Computed values

In₃GaP₄ (indium gallium phosphide) (P4̄3m, No. 215) by PET-MAD-S 1.6+D3(BJ) (machine-learned potential) => vt (polycrystal) 2.747 km s⁻¹, θD^el 316.5 K
PdCoO₂ delafossite by SCAN => electronic density of states near the Fermi level (within about 0.2 eV) 0.113 states/eV per atom
Ge₃Si₃N₈ (Pm, No. 6), aluminum on the silicon site (site 3 of 3), 1 in 6 by GGA-PBE (remark: doubtful: the moment doesn't fit the electron count, so bands are partly filled on this k-mesh) => total spin magnetic moment of the cell 0.750 Bohr magnetons, max. atomic spin moment ms 0.142 Bohr magnetons
H5As3O10 (P-1), sheet, 1 layer by r2SCAN+D4 => electron effective mass 0.73 mₑ
cubic zirconium nitride(110) surface, 9.6 Å film by GGA-PBE => work function 2.73 eV [measured: ZrN (Fm-3m): work function = 3.9 eV]
Sn₄S₅Se₃ (Cm, No. 8) by GGA-PBEsol => average distance d_avg from Sn to the 6 nearest atoms 2.626 angstrom
indium, (101̄1) slab, about 12 Å thick, with Sb for the outermost In by BLYP => electronic density of states near the Fermi level (within about 0.2 eV) 0.470 states/eV per atom
MnBi₂Se₂Te₂ (R3̄m, No. 166) by PW91 => magnetization M 0.71 μ_B/atom
BSb, (110) film, about 8 Å thick, with P for the outermost Sb by GGA-PBEsol (remark: doubtful: the gap is so narrow that the bands may be crossed or inverted) => calculated band-gap energy 0.11 eV
intermetallic PtAgCuZn(110) surface (Pmm2, No. 25), 11.2 Å film by optB88-vdW => electronic density of states near the Fermi level (within about 0.2 eV) 0.384 states/eV per atom
GeSi₅N₈ (Pm, No. 6), neutral nitrogen monovacancy (site 7 of 8), 28-atom cell, from the pure elements by rVV10 (remark: doubtful: it includes the strain energy of another functional's geometry) => E_form 2.88 eV
intermetallic Ti₂Co₃Al₃(112̄0) surface (R3m, No. 160), 4.1 Å film by r²SCAN (remark: doubtful) => calculated band-gap energy 0.00 eV
BaSr₂O₃ (barium strontium oxide) (P3̄m1, No. 164), (101̄0) surface, 6.4 Å film by HSE06@PBE => ionization potential 2.61 eV
Mo₂S₃Se (Pm, No. 6), two-dimensional structure, 2 layers by rVV10 (remark: doubtful) => electron affinity χ 5.03 eV
ZrMoS₄ (zirconium molybdenum sulfide) (Pmmn, No. 59) by PBE+D3(BJ) => E_form -1.13 eV per atom
β-silver bismuth selenide, neutral silver on the bismuth site, 28-atom cell, from the pure elements by GGA-PBEsol => E_form 1.18 eV
wurtzite zinc selenide(101̄0) surface, 13.8 Å film by r²SCAN => electron affinity χ 3.77 eV [measured: ZnSe (cubic, F-43m): electron affinity = 4.09 eV]
TiSn₃S₈ (titanium tin sulfide) (R3̄m, No. 166) by r²SCAN => a-axis lattice constant 7.373 angstrom, unit-cell parameter c 17.48 angstrom
PtMoSe₃Te (P3m1, No. 156) by rev-vdW-DF2 => a-axis lattice constant 3.477 angstrom, unit-cell parameter c 12.81 angstrom
intermetallic CoAuCuIn (F4̄3m, No. 216), aluminum on the gold site, 25% Al by r²SCAN => electronic density of states near the Fermi level (within about 0.4 eV) 0.458 states/eV per atom, total spin magnetic moment of the cell 5.653 Bohr magnetons
strontium chloride, (010) slab, about 13 Å thick, with F for the outermost Cl by GGA-PBEsol => mean NN distance 2.696 angstrom, thickness d from the bottommost to the topmost atom 11.17 angstrom, nearest-neighbor distance between a substituted site and the rest of the film 2.412 angstrom
orthorhombic iridium monosilicide(001) surface, 12.5 Å film by GGA-PBEsol => mean NN distance 2.393 angstrom, slab thickness between the outermost nuclei 11.35 angstrom, shortest interatomic distance 2.377 angstrom
Zn₃CdTeSe₃ (R3m, No. 160) by Stillinger-Weber (force field) => average volume per atom 25.4 A^3/atom
beta-silicon nitride (P6₃/m, No. 176) by GGA-PBE => calculated maximum bandgap in the neighbourhood of the Fermi energy 4.244 eV, calculated occupied-unoccupied gap 4.244 eV [measured: Si3N4 (amorphous): band gap = 5.0 eV (298 K)]
intermetallic Fe₃Co₁₀Ni (P3m1, No. 156) by MACE-MPA-0 (machine-learned potential) => shear modulus (VRH average) 56.57 GPa, isotropic Young's modulus in the Voigt–Reuss–Hill (VRH) scheme 151.7 GPa, elastic stiffness coefficient c11 238.4 GPa, elastic stiffness coefficient c12 145.2 GPa, elastic stiffness coefficient c13 86.12 GPa, elastic stiffness coefficient c33 316.2 GPa
In2PSb (R3m), (11-20) surface, 6.7 Å film by GGA-PBEsol => ionization potential 4.76 eV
α-gallium oxide(0001) surface, 9.1 Å film by GGA-PBE => calculated Eg^dir 2.715 eV [measured: bulk Ga2O3 (corundum, R-3c): smallest direct gap = 5.32 eV]
rutile manganese(II) fluoride (P4₂/mnm, No. 136), iron on the manganese site, 1 in 8 by GGA-PBEsol => total spin magnetic moment of the cell 1 Bohr magnetons, max. atomic spin moment ms 4.096 Bohr magnetons
intermetallic NiCu(110) surface (C2/m, No. 12), 9.5 Å film by MACE-MPA-0 (machine-learned potential) => surface energy σ 2.08 J/m^2
yttrium tantalate(100) surface (P2₁, No. 4), 5.1 Å film by HSE06@PBE => calculated band-gap energy 4.73 eV [measured: bulk YTaO4 (phase not stated): optical gap = 5.0 eV (luminescence excitation spectrum)]
Hf₃Se₂S₃Te, two-dimensional structure by PBE0@PBE => calculated band-gap energy 2.21 eV
SnSO (Pna21) by GGA-PBE => calculated density 5.019 g cm⁻³, mean NN distance 2.195 angstrom, a-axis lattice constant 5.904 angstrom, length of lattice vector b 7.005 angstrom, unit-cell parameter c 5.336 angstrom, average distance d_avg from O to the 3 nearest atoms 2.323 angstrom [measured: SnSO (phase not stated): density = 5.31 g/cm³ (experimental, not X-ray)]